Computed values

## an isolated pair of neutral Cu and Rh atoms, lowest electronic state found, head-on collision, by centre-of-mass energy
scalar-relativistic MP2 results
remark: not checked against measurements
distance of closest approach (at 1 eV): 1.794 Å
distance of closest approach (at 3 eV): 1.675 Å
distance of closest approach (at 10 eV): 1.489 Å
distance of closest approach (at 30 eV): 1.288 Å
distance of closest approach (at 100 eV): 1.046 Å
distance of closest approach (at 300 eV): 0.822 Å

## amorphous HfO<sub>2</sub> surface with an OH density of 6.7 nm⁻², reaction O-H* + HfCp2Cl2 → O-Hf(C5H5)2Cl* + HCl (HfCp2Cl2 = dichlorobis(cyclopentadienyl)hafnium) at a full inhibitor layer of acetylacetone (enol) (bound by Hacac + OH* → C5H7O2* + H2O; 3.3 per nm²), less one molecule per cell,, 1.19 nm² surface unit cell
rev-vdW-DF2//r2SCAN+rVV10 results
remark: not checked against measurements; a spectator ligand has slipped on or left its metal; one patch of a glass that a learned potential made
reaction energy (from the separated reactants to the separated products): 2.71 eV

## AuAl (P2<sub>1</sub>/m, no. 11), hop of a host Al atom into an adjacent Al vacancy, atom moves 2.94 Å from the 2e aluminum site lying 2.59 Å from its nearest neighbor, gold, to a symmetry-related site, a shift of (-0.11, -0.5, 0.36) in direct coordinates, unit cell with β = 92°
r2SCAN meta-GGA results
remark: not checked against measurements
energy barrier: 0.71 eV

## the reaction Ru(dmpd)* + H* → Ru* + Hdmpd* on Ru(10-11), Hdmpd: 2,4-dimethyl-1,3-pentadiene, dmpd: 2,4-dimethylpentadienyl
rev-vdW-DF2 results
remark: this method missed its lab check; close to its periodic image, so may depend on the cell's size; the saddle is only one stage's, and another may be higher; DFT didn't follow the whole path; an earlier saddle may be higher
activation barrier from the separately adsorbed reactants: 1.42 eV

## pristine InP (110) facet, Cl atom (bonded to In of the surface) of reacted Cl2 (split into Cl (on In) and Cl (on P)), surface coverage 0.68 nm⁻²
PBEsol ΔSCF on r2SCAN+rVV10 geometries results
remark: not checked against measurements; other products may be lower
core-level Cl 2p3/2 binding-energy shift (relative to Cl bonded to Cl in gaseous Cl2): -5.34 eV

## the reaction SiCl2I2* → SiClI2* + Cl* on Si/Ti-terminated C54-TiSi2(131) (axes a < b < c)
optB88-vdW//rev-vdW-DF2 results
remark: the same calculation in rev-vdW-DF2 missed its lab check; an adsorbate has partly split; it probably has a faster way to split
activation barrier from the adsorbed reactant: 0.01 eV

## gaseous LaCl3(SMe2), name: trichloro(dimethyl sulfide)lanthanum
ωB97X-D3(BJ) results
zero-point energy: 2.197 eV

## amorphous In-Ga oxide (In:Ga = 1:5), O atom (bonded to 3 Ga; 2.56 Å from the defect) at an O vacancy holding two H (charge 0; as two H on metals; the missing O was bonded to 1 In and 3 Ga; nearest metals Ga at 2.1 Å, Ga at 2.1 Å, In at 2.3 Å, Ga at 2.8 Å and In at 3.5 Å)
r2SCAN meta-GGA results
remark: such values missed their lab check; a learned potential made the glass
quadrupole coupling C_Q of ¹⁷O: 6.24 MHz
field-gradient asymmetry η: 0.57

## F-covered Si(100)-p(2×1) with all dimers doubly occupied (one F per dimer Si), O atom (in C7H5CoO2; bonded to C) of reacted CoCp(CO)2 (inserted into a surface Si-Si bond), surface coverage 0.85 nm⁻²
r2SCAN on r2SCAN+rVV10 geometries results
remark: other products may be lower
Bader charge of O (ground state): -1.14 e
Bader charge of O (with the core hole, counting its charge): -0.69 e
adsorbate's gain of Bader electrons with the core hole (which overstates the charge transfer): 0.24

## SiF<sub>2</sub> on bare alpha-Al<sub>2</sub>O<sub>3</sub>(0001), non-dissociative adsorption, θ = 0.73 nm⁻²
RPBE-D3//r2SCAN+rVV10 results
remark: not checked against measurements; partly dissociated, with a bond stretched by over 18%; at best metastable, as a reacted form is lower in r2SCAN+rVV10
adsorption energy (negative if bound): -1.67 eV

## C<sub>2</sub>H<sub>4</sub> on TiN(111) with surface NH groups at full coverage in the next nitrogen lattice positions, non-dissociative adsorption, θ = 1.08 nm⁻²
r2SCAN+rVV10 results
remark: an idealized termination
net Bader charge on the adsorbate: 0.00 e
work function change on adsorption: 0.01 eV

## Ca<sub>3</sub>Au (Pnma, no. 62), crystal structure from r2SCAN, cell edges c, a, b in order of increasing length
PBEsol + Boltzmann transport with a constant mean free path results
remark: not checked against measurements
transverse orbital magnetoresistance Δρ/ρ (averaged over three axes, with field times mean free path at 100 T nm): 5.7 %
transverse orbital magnetoresistance Δρ/ρ (averaged over three axes, with field times mean free path at 1000 T nm): 120 %
longitudinal orbital magnetoresistance Δρ/ρ (averaged over three axes, with field times mean free path at 100 T nm): 3.1 %
longitudinal orbital magnetoresistance Δρ/ρ (averaged over three axes, with field times mean free path at 1000 T nm): 38 %

## AlH(CH<sub>3</sub>)<sub>2</sub>I adsorbed on Al<sub>3</sub>Sc(111) exposing both Al and Sc atoms
RPBE//rev-vdW-DF2 results
remark: the same calculation in rev-vdW-DF2 missed its lab check; some starts fell apart, so it may be short-lived
formation energy (against Al(s), CH4(g), HI(g) and H2(g)): -0.32 eV

## SiH2Cl2 adsorbed on α-cristobalite SiO2(101) with 2.4 OSiMe3 and 2.4 OH per nm², coverage 0.61 per nm², intact
HSE06-D3//r2SCAN+rVV10 results
remark: not checked against measurements; distant slab atoms move, so it may depend on the cell's size; one of several forms of this termination
adsorption energy (negative if bound): -0.54 eV

## MoO(OH)Cl2 adsorbed on Mo(111)
RPBE//rev-vdW-DF2 results
remark: the same calculation in rev-vdW-DF2 missed its lab check; some starts fell apart, so it may be short-lived
formation energy (against Mo(s), HCl(g), H2O(g) and H2(g)): -4.93 eV

## LaCoGe<sub>3</sub> (I4mm, no. 107), r2SCAN lattice parameters and atomic positions
r2SCAN+SOC results
ballistic conductance per area (across the (001) plane): 0.374 ×10¹⁵ S/m²
ballistic conductance per area (across the (100) plane): 0.331 ×10¹⁵ S/m²
ballistic conductance per area (across the (110) plane): 0.328 ×10¹⁵ S/m²
ballistic conductance per area (across the (101) plane): 0.353 ×10¹⁵ S/m²
ballistic conductance per area (across the (111) plane): 0.340 ×10¹⁵ S/m²

## Si–N bond cleavage in Si(OH)<sub>2</sub>F-NHSiH<sub>3</sub> (silicon nitride cluster model) via acid hydrolysis with aqueous H<sub>3</sub>O⁺, 3 added explicit waters, c(etchant) = 1 mol/L, along the associative path
PBE0-D3(BJ)/SMD//B3LYP-D4 results
remark: this method missed its lab check
Gibbs energy of the reactant complex relative to the separated reactants (25 °C): 29.1 kJ/mol
Gibbs energy of the first transition state relative to the separated reactants (Si-O forms, 25 °C): 51.1 kJ/mol
Gibbs energy of the first intermediate relative to the separated reactants (adduct, 25 °C): 24.0 kJ/mol
Gibbs energy of the second transition state relative to the separated reactants (H transfer, 25 °C): 19.5 kJ/mol
Gibbs energy of the second intermediate relative to the separated reactants (adduct, 25 °C): 13.7 kJ/mol
Gibbs energy of the third transition state relative to the separated reactants (Si-N breaks, 25 °C): 33.2 kJ/mol

## free-standing 2H-MoTe<sub>2</sub> monolayer with Pt at the Te site
r2SCAN+rVV10 results
remark: not checked against measurements
formation energy when neutral (from fcc Pt and solid Te): 2.42 eV

## Ga vacancy near the interface of Al2O3 on GaN(0001), 6.1 Å deep in GaN from interface 1, the Ga-polar (0001) face of GaN in contact with Al<sub>2</sub>O<sub>3</sub>, 4-fold N coordinated
r2SCAN meta-GGA results
remark: one site in one model; one charge is only metastable; the defect moves or rebonds away from this site; a broken-symmetry spin state; the same calculation in HSE06 missed its lab check
transition level above valence band of GaN (+2/+1): -0.04 eV

## amorphous In-Ga-Zn-O (In:Ga:Zn = 3:2:1), O atom (of a hydroxyl; neighbours In at 2.07 Å (which has 5 O), In at 2.14 Å (6 O); H at 0.976 Å; 0.98 Å from the defect) at interstitial H (charge +1; as a hydroxyl; nearest metals In at 2.6 Å, Ga at 2.6 Å, In at 2.8 Å, In at 3.1 Å and In at 3.1 Å)
r2SCAN meta-GGA results
remark: such values missed their lab check; a learned potential made the glass; includes a lasting rearrangement of the glass; the sign means little, as η is near 1
quadrupole coupling C_Q of ¹⁷O: -5.97 MHz
field-gradient asymmetry η: 0.99

## amorphous InGaZnO4, O atom (bonded to 2 In and 1 Ga at 1.86 to 2.21 Å), defect-free, quenched sample 5
r2SCAN meta-GGA results
remark: such values missed their lab check; a learned potential made the glass
quadrupole coupling C_Q of ¹⁷O: 4.39 MHz
field-gradient asymmetry η: 0.54

## the aqueous equilibrium [Ru(HO2)2(H2O)4]⁺ ⇌ [Ru(HO2)2(OH)(H2O)3] + H⁺, ligand, in any protonation state: peroxide
r2SCAN-D4/SMD//B3LYP-D4 with no outer waters and a literature proton hydration energy results
remark: the same calculation in ωB97M-V/SMD missed its lab check; the method's mean absolute error on like measurements is 4.0 log units
pKa at 25 °C: 8.3

## amorphous In-Ga-Zn-O (In:Ga:Zn = 2:2:1), Ga atom (bonded to 4 O at 1.82 to 1.87 Å), no defects, quench #2
r2SCAN with semicore states results
remark: such values missed their lab check; a learned potential made the glass
quadrupole coupling C_Q of ⁷¹Ga: -16.4 MHz

## AlHCl_ads → AlH_ads + Cl_ads on aluminum-terminated theta-phase CuAl<sub>2</sub>(001)
optB88-vdW//rev-vdW-DF2 results
remark: this method puts whole depositions too far uphill
reaction energy (each species adsorbed separately): 0.09 eV